compound & symmetry & case & experiment & theory & remark & result \\
\hline
BaTiO3 & Pm-3m & on the lattice of BaTaO3 & unstrained BaTiO3 (P4mm): shear modulus 38 GPa (ceramic, 298 K, about 99% dense, ultrasonic); unstrained BaTiO3 (cubic, Pm-3m): Young's modulus 120 GPa (ceramic, above Tc), C11 214 GPa, C12 140 GPa, C44 119 GPa & r²SCAN & - & shear modulus (Hill average) 94.58 GPa; Young's modulus (Hill average) 227.9 GPa; elastic constant C11 222.5 GPa; elastic constant C12 81.67 GPa; elastic constant C44 115.2 GPa \\
La4Zn4SiGe3 & C2 & - & - & PET-MAD-S 1.6 (machine-learned potential) & - & shear modulus (Hill average) 32.81 GPa; Young's modulus (Hill average) 83.55 GPa; Poisson's ratio (Hill average) 0.273; longitudinal speed of sound in a polycrystal 4.056 km/s; transverse speed of sound in a polycrystal 2.265 km/s; elastic Debye temperature 264.0 K \\
NiAu4Cu3 intermetallic & Pmmm, #47 & - & - & EAM (force field) & doubtful: it relaxed to a cell whose proportions differ from the given one's by over 8% & shear modulus (Hill average) 32.87 GPa; Young's modulus (Hill average) 90.51 GPa; Poisson's ratio (Hill average) 0.377; longitudinal speed of sound in a polycrystal 3.325 km/s; transverse speed of sound in a polycrystal 1.478 km/s; elastic Debye temperature 204.5 K \\
LiVPtZn intermetallic & F-43m, #216 & - & - & N12 & - & shear modulus (Hill average) 74.09 GPa; Young's modulus (Hill average) 190.7 GPa; elastic constant C11 197.6 GPa; elastic constant C12 125.2 GPa; elastic constant C44 119.2 GPa; Poisson's ratio (Hill average) 0.287 \\
MnPtFe6 intermetallic & P-6m2, #187 & - & - & MACE-MPA-0 (machine-learned potential) & - & shear modulus (Hill average) 46.76 GPa; Young's modulus (Hill average) 123.6 GPa; elastic constant C11 195.4 GPa; elastic constant C12 111.7 GPa; elastic constant C13 49.60 GPa; elastic constant C33 231.6 GPa \\
RbNa2Tl3I6 & C2/m & - & - & PET-OMAD-S (machine-learned potential) & - & shear modulus (Hill average) 6.35 GPa; Young's modulus (Hill average) 16.65 GPa; Poisson's ratio (Hill average) 0.311; longitudinal speed of sound in a polycrystal 2.092 km/s; transverse speed of sound in a polycrystal 1.096 km/s; elastic Debye temperature 107.2 K \\
barium iron tantalum oxide (Ba2FeTaO6) & P4/mmm, #123 & - & - & MACE-MPA-0 (machine-learned potential) & not the ground state & shear modulus (Hill average) 80.89 GPa; Young's modulus (Hill average) 203.8 GPa; elastic constant C11 272.0 GPa; elastic constant C12 95.58 GPa; elastic constant C13 92.92 GPa; elastic constant C33 185.9 GPa \\
cesium rhodium fluoride (Cs3RhF6) & R-3, #148 & - & - & PET-MAD-S 1.6 (machine-learned potential) & - & shear modulus (Hill average) 9.11 GPa; Young's modulus (Hill average) 25.15 GPa; elastic constant C11 47.74 GPa; elastic constant C12 31.68 GPa; elastic constant C13 27.24 GPa; elastic constant C33 47.79 GPa \\
TiCu2Ga intermetallic & Fm-3m, #225 & - & - & PET-OMat-S (machine-learned potential) & - & shear modulus (Hill average) 42.70 GPa; Young's modulus (Hill average) 115.6 GPa; elastic constant C11 150.9 GPa; elastic constant C12 121.6 GPa; elastic constant C44 84.12 GPa; Poisson's ratio (Hill average) 0.353 \\
silver lithium iridium hydride (AgLi2IrH6) & P-3m1, #164 & - & - & SevenNet-0 (machine-learned potential) & - & shear modulus (Hill average) 11.46 GPa; Young's modulus (Hill average) 30.51 GPa; elastic constant C11 46.23 GPa; elastic constant C12 16.71 GPa; elastic constant C13 15.22 GPa; elastic constant C33 96.30 GPa \\
MgCdSe2 & P-6m2 & - & - & PBEsol & - & shear modulus (Hill average) 15.11 GPa; Young's modulus (Hill average) 41.47 GPa; elastic constant C11 76.59 GPa; elastic constant C12 59.93 GPa; elastic constant C13 33.66 GPa; elastic constant C33 82.05 GPa \\
Th4N2Sb2SO & C222, #21 & - & - & MACE-MPA-0 (machine-learned potential) & - & shear modulus (Hill average) 33.96 GPa; Young's modulus (Hill average) 89.44 GPa; Poisson's ratio (Hill average) 0.317; longitudinal speed of sound in a polycrystal 3.709 km/s; transverse speed of sound in a polycrystal 1.920 km/s; elastic Debye temperature 226.7 K \\
ScCuV2O7 & C2 & - & - & PET-OMat-S+D3(BJ) (machine-learned potential) & - & shear modulus (Hill average) 30.44 GPa; Young's modulus (Hill average) 82.59 GPa; Poisson's ratio (Hill average) 0.357; longitudinal speed of sound in a polycrystal 6.033 km/s; transverse speed of sound in a polycrystal 2.848 km/s; elastic Debye temperature 406.1 K \\
NaTiS2 & P-3m1 & - & - & PET-OMat-S (machine-learned potential) & - & shear modulus (Hill average) 35.16 GPa; Young's modulus (Hill average) 86.64 GPa; elastic constant C11 99.60 GPa; elastic constant C12 22.59 GPa; elastic constant C13 32.51 GPa; elastic constant C33 112.9 GPa \\
zinc thallium iron oxide (Zn3TlFeO6) & R3m, #160 & - & - & PET-OMat-S (machine-learned potential) & - & shear modulus (Hill average) 42.79 GPa; Young's modulus (Hill average) 115.8 GPa; elastic constant C11 192.3 GPa; elastic constant C12 112.8 GPa; elastic constant C13 91.61 GPa; elastic constant C33 203.9 GPa \\
magnesium tin selenide (MgSn2Se3) & C2/c, #15 & - & - & MACE-MPA-0 (machine-learned potential) & - & shear modulus (Hill average) 20.21 GPa; Young's modulus (Hill average) 52.97 GPa; highest zone-centre vibration of the computed cell 187.3 cm⁻¹; energy relative to the Immm order 2.949 meV/atom; Poisson's ratio (Hill average) 0.311; longitudinal speed of sound in a polycrystal 3.707 km/s \\
Sc4Pd2AgIn intermetallic & R-3m, #166 & - & - & PET-OMat-S (machine-learned potential) & - & shear modulus (Hill average) 25.05 GPa; Young's modulus (Hill average) 68.65 GPa; elastic constant C11 125.7 GPa; elastic constant C12 75.49 GPa; elastic constant C13 63.80 GPa; elastic constant C33 136.7 GPa \\
Ti5Cu3Co2 intermetallic & P3m1, #156 & - & - & PET-OMat-S (machine-learned potential) & - & shear modulus (Hill average) 19.11 GPa; Young's modulus (Hill average) 54.13 GPa; elastic constant C11 112.6 GPa; elastic constant C12 91.66 GPa; elastic constant C13 101.2 GPa; elastic constant C33 202.3 GPa \\
cesium silver gold telluride (Cs2AgAuTe2) & P-6m2, #187 & - & - & LDA+SOC & - & shear modulus (Hill average) 15.17 GPa; Young's modulus (Hill average) 39.66 GPa; elastic constant C11 75.79 GPa; elastic constant C12 48.02 GPa; elastic constant C13 14.66 GPa; elastic constant C33 37.92 GPa \\
Co5Au intermetallic & Cmmm, #65 & - & - & EAM (force field) & - & shear modulus (Hill average) 52.71 GPa; Young's modulus (Hill average) 143.6 GPa; Poisson's ratio (Hill average) 0.362; longitudinal speed of sound in a polycrystal 4.658 km/s; transverse speed of sound in a polycrystal 2.168 km/s; elastic Debye temperature 316.3 K \\
Cs4HClBr2 & P2/m, #10 & - & - & PBEsol & - & shear modulus (Hill average) 6.01 GPa; Young's modulus (Hill average) 15.44 GPa; Poisson's ratio (Hill average) 0.285; longitudinal speed of sound in a polycrystal 2.352 km/s; transverse speed of sound in a polycrystal 1.289 km/s \\
barium gallium germanide (Ba5Ga5Ge) & P-6m2, #187 & - & - & PET-OMAD-S (machine-learned potential) & - & shear modulus (Hill average) 18.10 GPa; Young's modulus (Hill average) 45.45 GPa; elastic constant C11 53.82 GPa; elastic constant C12 13.84 GPa; elastic constant C13 18.39 GPa; elastic constant C33 74.28 GPa \\
ZnH12TeO9 & R3, #146 & - & - & MACE-MPA-0 (machine-learned potential) & - & shear modulus (Hill average) 15.12 GPa; Young's modulus (Hill average) 38.82 GPa; elastic constant C11 73.06 GPa; elastic constant C12 34.94 GPa; elastic constant C13 8.81 GPa; elastic constant C33 40.65 GPa \\
HfTa2TiO8 & P2/m & - & - & MACE-MPA-0 (machine-learned potential) & - & shear modulus (Hill average) 70.76 GPa; Young's modulus (Hill average) 189.7 GPa; Poisson's ratio (Hill average) 0.341; longitudinal speed of sound in a polycrystal 5.939 km/s; transverse speed of sound in a polycrystal 2.920 km/s; elastic Debye temperature 427.1 K \\